Simulation summary

Task: estimate the DFT (LDA) result for the (101) facet of Ni$_{5}$Cu (P4/mmm, No. 123) (4.8 Å thick layer).
Answer: density of electronic states g(E) within roughly 0.2 eV on either side of the Fermi level 1.862 states/eV per atom, spin polarization near the Fermi level -78.97 % and largest local spin magnetic moment μ$_{spin}$ 0.725 Bohr magnetons